DFT results

r²SCAN+rVV10 run on (11-2) monoclinic C3H6N7NaO2 surface [C2/c], top layer H (out of Na2H6), then H2O (out of CH2NO2), N (out of HN2), N, C (out of CN2), CN, 2 N (out of CN2), HN (out of HN2), CHNO2 (out of CH2NO2) and Na2H6, from the bulk band edges finished: VBM depth below vacuum = 6.8 eV
r²SCAN run on Ti6GaC4 [Cmcm], neutral C vacancy, site 8f at 0 0.36 0.04, C-rich finished: E_form = 2.0 eV
HSE run on C4H8Li2O8 [P-1], (012) surface, ending in CHO2 over LiC2H3O, from the bulk band edges finished: VBM depth below vacuum = 8.1 eV
r²SCAN with HSE06 band edges run on trigonal CsK2Ho(PO4)2 [P-3m1], point defect F_O, 2d position, fractional coordinates 1/3, 2/3, 0.92, growth conditions that best promote this defect finished: formation energy (EF = Eg/2) = 0.72 eV
HSE run on orthorhombic strontium zirconium oxide (Sr2ZrO4) [Pbam], point defect Sr_i (remark: further charges may be stable) finished: E(2+/0) - E_VBM = 4.43 eV, E_CBM - E(2+/0) = 0.68 eV
r²SCAN+rVV10 run on (001) monoclinic CuC4N2H4Cl2 surface [C2/m], top layer Cl, then 2 H finished: Cu magnetic moment (topmost sites, within atomic spheres) = 0.59 Bohr magnetons
HSE run on diamond-cubic Si, diffusion of the As_Si-Va_Si complex, net charge 0, unpaired electrons: 1 (remark: this method missed its lab check) finished: three-dimensional diffusion barrier = 1.21 eV
r²SCAN run on orthorhombic calcium silver antimonide (CaAgSb) [Pnma], (101) slab, top layer Sb, then Ca, from the bulk band edges finished: VBM depth below vacuum = 3.0 eV